Interstitial nickel in wurtzite gallium mononitride (charge +1, spin 1/2, about Cs symmetry, nucleus: Ga with 4 N at 1.89 to 2.05 Å and 1 Ni at 2.42 Å, 2.42 Å from the atom with the most spin) was studied in HSE (remark: the isotropic part lacks core polarization), where its principal value of A(⁶⁹Ga) closest to zero equals -12.6 MHz, its intermediate-magnitude principal value of the ⁶⁹Ga hyperfine tensor equals -13.3 MHz and its largest-magnitude principal value of the ⁶⁹Ga hyperfine tensor equals -14.8 MHz.